We ran HSE06-D3(BJ)//r2SCAN+rVV10 on the ligand transfer O* + BBr3 → O-BBr2* + Br*, which hands Br to a top Hf atom (originally bonded to 5 O) on amorphous HfO₂ with an unpassivated surface (1.19 nm² cell) (remark: not checked against measurements; one patch of a glass that a learned potential made) and found that its adsorption energy E_ads prior to reaction, with negative values for exothermic adsorption is -2.74 eV and its reaction energy from the separated reactants to the product is -3.83 eV. When a Zn atom (neighbours O at 1.91, 1.95 and 2.00 Å; H at 1.71 Å; nearest metal Ga at 2.82 Å; 1.71 Å from the defect) at an O vacancy holding one H (charge -1; as H on metal; the missing O was bonded to 2 In and 2 Zn; nearest metals Zn at 1.8 Å, In at 1.9 Å, In at 1.9 Å, Zn at 2.5 Å and Zn at 3.1 Å) in amorphous In-Ga-Zn oxide (In:Ga:Zn = 5:1:6) is calculated with r2SCAN ΔSCF (remark: not checked against measurements; a learned potential made the glass; the structure isn't a minimum in HSE06; metals trap two of the electrons, and in HSE06 such forms are almost never as stable as charge +1; without the cell's charged background, about 0.2 eV higher per unit of positive charge), the XPS chemical shift ΔEb of the Zn 2p level relative to its mean in the defect-free film is 0.49 eV. We ran r2SCAN+rVV10 on the reaction Al-N-H* + Si2Cl6 → Al-N-Si(SiCl3)Cl2* + HCl (next cycle's ligand exchange; following N-H* + AlMe3 → N-AlMe2* + CH4 and then N-AlMe2* + NH3 → N-AlMe(NH2)* + CH4 and then N-AlMe(NH2)* + NH3 → N-Al(NH2)2* + CH4; the grafted Al is bonded to one N and two NH2 of the surface; SiCl3 = trichlorosilyl) on β-Si3N4(0001) with 6.0 NH2 and 6.0 NH per nm² (1.50 nm² cell) and found that its ΔZPE (adsorbed reactants → transition state) is -0.04 eV, its zero-point energy of the transition state relative to that of the isolated reactants is 0.02 eV, its ΔZPE of adsorption prior to reaction is 0.06 eV and its ZPE(separated products) − ZPE(separated reactants) is -0.12 eV. We ran transition-state theory on rev-vdW-DF2//r2SCAN+rVV10 on the etch step (*O)2SiF(OH) + HF(g) + H2O(g) → (*O)2SiF2 + H2O(g) + H2O(g) (HF replacing OH, with H2O as the proton's relay) on α-quartz SiO₂(0001) slab at a geminal hydroxyl coverage of 9.7 OH/nm² (1.44 nm² cell) (remark: r2SCAN+rVV10 missed its lab check on barriers; the products lie above the transition state) and found that its log10(k/s⁻¹) for barrier crossing from the adsorbed state at 25 °C is -1.5, its log10(k/s⁻¹) for barrier crossing from the adsorbed state at 250 °C is 4.5 and its log10(k/s⁻¹) for barrier crossing from the adsorbed state at 600 °C is 7.6. We ran r²SCAN on Mg at the (11-24)[1-100] symmetric tilt grain boundary in hcp Ru (most stable site, one solute atom per 0.65 nm²) and found that its shortest Mg-Ru distance from the solute is 2.79 Å, its net atomic charge of the Mg solute (Bader) is 1.59 e and its Mg solute Voronoi volume is 16.3 Å3. When the band of the N-N stretch of NH2 bonded to Mo and N (mixed with the wag of NH2 bonded to Mo and N; one mode per cell) at the reacting site after the step N2H4 → NHNH2* + H* (N2H4 dissociates at a bond to H) on Mo(110) covered by half a monolayer of O in 3-fold hollow sites with (2×1) periodicity (1.1 nm² cell) is calculated with rev-vdW-DF2 (remark: not checked against measurements; the product may have lower forms), the IR intensity per cell with the field normal to the surface is 9.1 km/mol. When a N–H defect pair (N_O–Hᵢ) in magnesium oxide (charge +1, Cs but nearly C3v symmetry) is calculated with r²SCAN, the d(H–N) at the defect is 1.022 Å, the H···O distance from the defect H atom to the nearest acceptor it points toward is 2.167 Å and the total spin magnetic moment is 1 Bohr magnetons. We ran r2SCAN + Landauer transport on the Zn-doped Σ9 (114)[11̄0] symmetric tilt grain boundary in fcc Rh (substituting for Rh, 0.82 solute atoms per nm²) (remark: this method missed its lab check on pure metals' clean boundaries; may not be converged) and found that its increase in resistance-area product over the clean boundary is 0.046 fΩ m², its resistance–area product (RA) is 0.455 fΩ m², its R̄ is 51.9 % and its area-normalized Landauer conductance is 1.141 ×10¹⁵ S/m². We ran r2SCAN+rVV10 on the reaction H(g) → H(surface) on hexagonal 4H-SiC(112̄0), initially bare, with H adsorbed at 18.6 per nm² (1.07 nm² cell) (remark: this method missed its lab check on metals; a rebuilt layer, which a real surface needn't reach) and found that its mean energy of reaction for building up this coverage from zero is -3.35 eV. We ran ωB97M-V//ωB97X-D3(BJ) on the gas-phase reaction SiHCl₂OCH₃ + CH₃OH → SiCl₂(OCH₃)₂ + H₂ (remark: this method missed its lab check on activation energies) and found that its singlet TS enthalpy relative to isolated reactants (T = 298 K) is 112.7 kJ mol⁻¹. When a C–vacancy defect pair (C_O–V_O) in β-gallium oxide (C2/m) (on the O site with 3 Ga neighbours at a mean 1.91 Å and the O site with 4 Ga neighbours at a mean 2.01 Å, net spin 1 μB at charge -1 and 0 μB at charge -2, in a metastable form at charge -2) is calculated with HISS (remark: one charge is never the lowest (negative U); such barriers missed their lab check, and real ones can be far lower), the classical electron capture barrier at charge -1 from the configuration coordinate diagram is 0.05 eV and the Marcus activation energy for electron capture by the defect in charge state -1 is 0.05 eV. We ran HSE06 on a W–O defect pair (W_Hf–Oᵢ) in HZO (Pc) (polar orthorhombic phase, Hf and Zr in alternate (001) planes, charge -1, spin 1/2, about C1 symmetry, nucleus: O with 1 W at 1.99 Å, 1 Hf at 2.11 Å and 1 Zr at 2.16 Å, part of the defect, 1.99 Å from the atom with the most spin) and found that its a_iso(¹⁷O) is -5.56 MHz, its anisotropic ¹⁷O hyperfine coupling constant b (A∥ = a + 2b) is -8.38 MHz, its ¹⁷O NQCC is -3.67 MHz, its EFG asymmetry parameter η is 0.37, its atomic spin population (Voronoi partitioning) is 0.052 electrons and its s-projected spin magnetization within the atom's PAW sphere is 0.001 electrons. We ran r2SCAN on HSE06 geometries on an Y–vacancy defect pair (Y_Al–V_N) in aluminum nitride (charge +2, spin 1/2, about Cs symmetry, nucleus: N with 4 Al at 1.82 to 1.91 Å, 1.82 Å from the atom with the most spin, mean of 2 alike) and found that its atomic spin population (Voronoi partitioning) is 0.031 electrons. When F on O's site next to Ti on Zr's site in monoclinic ZrO2 (P21/c) (charge -1, spin 1, on the O site with 3 Zr at a mean 2.09 Å, about C1 symmetry, nucleus: Ti with 6 O at 2.14 to 2.29 Å and 1 F at 2.20 Å, part of the defect and with the most spin) is calculated with DD-PBE0 on HSE06 geometries, the atomic spin population (Voronoi partitioning) is 1.566 electrons. When Mg on Al's site next to a vacancy of Al in θ-Al2O3 (C2/m) (charge -1, spin 3/2, on the Al site with 4 O at a mean 1.77 Å and the Al site with 6 O at a mean 1.93 Å, about Cs symmetry, nucleus: Al with 6 O at 1.80 to 1.99 Å, part of the defect, 6.25 Å from the atom with the most spin) is calculated with r2SCAN on HSE06 geometries (remark: the ground state is unsure), the ²⁷Al nuclear quadrupole coupling constant (NQCC) is -7.21 MHz and the atomic spin population (Voronoi partitioning) is -0.003 electrons. We ran ωB97M-V/SMD//B3LYP-D4 on the reaction of the F⁻ anion with the silicon nitride model compound SiF₃-N(SiH₃)₂ to break the Si–N bond under aqueous conditions (no further explicit waters, etchant at 1 mol/L, associative path) (remark: this method missed its lab check; rough, as its top isn't a saddle; with so few waters the barrier may be far off; ωB97M-V's Si-N barriers are far below those from measured etch rates) and found that its Gibbs free energy barrier at 25 °C (largest rise from the reactants or any preceding minimum) is 165.2 kJ mol⁻¹, its base-10 logarithm of the per-bond Eyring rate in s⁻¹ at 25 °C and an etchant concentration of 1 mol L⁻¹ is -16.2 and its base-10 logarithm of the second-order rate constant per bond in L/(mol·s) from the Eyring equation at 25 °C and infinite dilution is 4.3. We ran rev-vdW-DF2 on the reaction N2H4* → 2 NH2* on Ir(111) precovered with 1.9 (Cp) per nm² (1.61 nm² cell) (remark: not checked against measurements; the layer rearranges into a lower form than its reference; the layer has a lower arrangement that the search missed) and found that its energy change of the surface reaction, each species adsorbed on its own is -0.91 eV. When the reaction Ti(CH3CH(CH3)O)4* → Ti(CH3CH(CH3)O)3* + CH3CH(CH3)O* on Si-terminated C54-TiSi2(111) precovered with 7.7 CH3 per nm² (1.82 nm² cell) is calculated with rev-vdW-DF2 (remark: this method missed its lab check on clean surfaces' barriers; the surface itself rearranges; an adsorbed state may be short-lived; the layer rearranges into a higher form than its reference, and a lower one may exist; a lower path, on which other bonds change too, may exist), the activation energy (Ea) relative to the adsorbed reactant state is 2.80 eV. When interstitial Ti (Tiᵢ) in gallium arsenide (charge +1, 3 unpaired electrons, no free-carrier scattering, 1e20 defects/cm³) is calculated with r2SCAN + T-matrix and Boltzmann transport (remark: this method missed its lab check on dopants that give free carriers; the defect's scattering is probably a little low; leaves out scattering by the defect's spin or reorientation), the κ_lat at 300 K with defect-induced IFC changes alone (defect mass set to zero) is 28.9 W/m-K. When rhenium impurity atoms dissolved in molybdenum disilicide (I4/mmm) (rich limits set by the pure elements or spontaneous vacancies, ignoring other compounds) is calculated with r²SCAN (remark: this method missed its lab check; may not be converged with the cell's size; this route is in doubt), the activation energy for Mo-vacancy-mediated diffusion at equilibrium under Mo-rich conditions, referenced to the most stable site is 10.36 eV and the equilibrium activation energy for diffusion by the Mo vacancy mechanism, relative to its most stable site (Si-rich limit) is 8.95 eV. We ran optB86b-vdW on r2SCAN geometries on substitutional vanadium on the Cu site in copper dialuminide (I4/mcm) (remark: not checked against measurements) and found that its solution energy of V relative to bulk V and bulk Cu is 1.14 eV. We ran r²SCAN on an In atom (bonded to 6 O; 3.77 Å from the defect) at an O vacancy holding one H (charge +1; as H on metal; the missing O was bonded to 1 In, 1 Ga and 1 Zn; nearest metals Ga at 1.8 Å, In at 2.1 Å, Zn at 2.3 Å, Ga at 3.1 Å and In at 3.7 Å) in amorphous In-Ga-Zn-O (In:Ga:Zn = 3:2:1) (remark: not checked against measurements; a learned potential made the glass; without the cell's charged background, about 0.2 eV higher per unit of positive charge; with the core hole its sign may differ) and found that its initial-state In 1s binding energy relative to the average for indium in the defect-free film is 0.15 eV and its initial-state ΔBE(In 1s) vs. the same atom without the defect is 0.13 eV. When an O atom (of a hydroxyl; neighbours Zn at 1.94 Å (which has 4 O), In at 2.29 Å (5 O), In at 2.33 Å (6 O); H at 0.969 Å; 0.97 Å from the defect) at interstitial H (charge +1; as a hydroxyl; nearest metals Zn at 2.3 Å, Zn at 2.5 Å, In at 2.6 Å, In at 2.8 Å and In at 2.8 Å) in amorphous In-Ga-Zn-O (In:Ga:Zn = 3:1:1) is calculated with r2SCAN with a full core hole (remark: such values missed their lab check; a learned potential made the glass; includes a lasting rearrangement of the glass), the O K-edge XAS onset shift vs. the same atom in the defect-free structure is 1.25 eV and the O K-edge XAS centroid shift vs. the same atom in the defect-free structure is 1.09 eV. When an Au–Sn defect pair (Au_Si–Sn_Si) in silicon (charge +1, spin 1, about C3v symmetry, nucleus: Si with 3 Si at 2.34 to 2.36 Å and 1 Au at 2.42 Å, 2.42 Å from the atom with the most spin, mean of 3 alike) is calculated with HSE06 (remark: the ground state is unsure; the isotropic part lacks core polarization), the ²⁹Si a_iso is -32.1 MHz and the ²⁹Si dipolar hyperfine coupling T (A∥ = a_iso + 2T) is -15.4 MHz.